Simulation summary

Calculations on a Te dopant on an Al site (Te_{Al}) in zinc-blende AlP (No. 216) (6.25% Te) with mTASK (remark: doubtful: the moment doesn't fit the electron count, so bands are partly filled on this k-mesh) yield a net spin magnetization integrated over the cell of 0.766 μB and a max. atomic spin moment ms of 0.186 μB. With HSE12s, we obtain for the (100) face of tetragonal Pt₄Fe (No. 87) (12.2 Å film) a net magnetic moment μ of 1.09 μB per atom. With HSE06, we obtain for trigonal AlGa₅N₅As (No. 143) a calculated largest gap near EF of 2.405 eV, a calculated HOMO-LUMO gap of 2.405 eV, a shear modulus (VRH average) of 95.98 GPa, a Hill Young's modulus EH of 241.3 GPa, an elastic stiffness constant C11 of 301.1 GPa and an elastic stiffness constant C12 of 107.1 GPa. Calculations on a Ta dopant on a La site (Ta_{La}) in Sn₂La₂O₇ pyrochlore (1 in 8) with DD-RSH-CAM (remark: doubtful: the moment doesn't fit the electron count, so bands are partly filled on this k-mesh) yield a calculated largest gap near EF of 3.607 eV, a calculated HOMO-LUMO gap of 0.000 eV, a net spin magnetization integrated over the cell of 1.5 μB and a max. atomic spin moment ms of 0.467 μB. Measurements on undoped Sn2La2O7 (pyrochlore, Fd-3m) find a band gap of 4.3 eV. With PBEsol, we obtain for RbCdInCl6 (P312) a wavenumber of the lowest-lying optical phonon at the Brillouin zone centre (negative if imaginary) of 46.09 cm^-1. Calculations on the (10-10) face of hexagonal Ga₃Ni₂RhZr₃ (No. 189) (12.0 Å film) with PBEsol yield a N(E) within ~0.2 eV of EF of 0.839 states/eV per atom. Calculations on a (001)-cut slab of AuTa₄ (about 11 Å thick ({110} on the underlying cubic axes), with Nb for the outermost Ta) with mBEEF yield a vacuum work function of 4.55 eV. With rVV10, we obtain for an As dopant on a Se site (As_{Se}) (site 1 of 3) in trigonal Sn₂TaS₃Se₃ (No. 156) (1 in 12) a substitution energy of 1.29 eV. With vdW-DF, we obtain for the (100) surface of Ba3Sr (C2/m) (15.3 Å film) a vacuum work function of 0.55 eV. With HSE06, we obtain for the (11-20) surface of Cr2GaC (R-3m) (4.3 Å film) (remark: doubtful: it includes the strain energy of another functional's geometry) a surface energy σ of 2.09 J/m2. Calculations on the (001) face of orthorhombic PtSrH₄ (No. 71) (10.5 Å film) with PBEsol yield an electron affinity of 4.18 eV. Calculations on MnCo2Al3 (P4/mmm) with PBEsol yield a unit-cell edge length a of 2.817 angstrom, a unit cell dimension c of 8.808 angstrom, a D_calc of 6.028 g/cm3, a mean nearest-neighbor separation of 2.458 angstrom and a shortest interatomic contact of 2.441 angstrom.